DFT results

Mg2NiAuN (P4/mmm); r2SCAN; states at the Fermi level: 0.17 per eV per atom
Ta2GaSb3 (P-4m2); r2SCAN; volume: 20.4 Å³ per atom
NaLiGeSe3 (Cmcm); r2SCAN+rVV10 shifted to the HSE06 gap; calculated onset above band gap: 0.51 eV; onset of direct absorption at 10 per μm: 3.22 eV; direct absorption at 589 nm: 3.6 per μm; efficiency of an ideal solar cell 0.5 μm thick by direct absorption: 16.8 %
Sr2TbPaO6 (P21/c); HSE06 (remark: 4f levels left out); calculated band gap: 5.43 eV